{"compound": "NaCuO2", "space_group": "#12", "method": "the Bethe-Salpeter equation for an X-ray absorption spectrum (on r2SCAN's bands)", "cross-section at the first peak of the O K edge by the Bethe-Salpeter equation [Mb]": 2.96}
{"compound": "(NO)(BF4)", "space_group": "#62", "method": "the Bethe-Salpeter equation for an X-ray absorption spectrum (on r2SCAN's bands)", "cross-section at the first peak of the O K edge by the Bethe-Salpeter equation [Mb]": 10.12}
{"compound": "Ca4(O2)F6", "space_group": "#12", "method": "the Bethe-Salpeter equation for an X-ray absorption spectrum (on r2SCAN's bands)", "cross-section at the first peak of the O K edge by the Bethe-Salpeter equation [Mb]": 5.45}
{"compound": "K4Hf2(O2)F10", "space_group": "#58", "method": "the Bethe-Salpeter equation for an X-ray absorption spectrum (on r2SCAN's bands)", "cross-section at the first peak of the O K edge by the Bethe-Salpeter equation [Mb]": 6.01}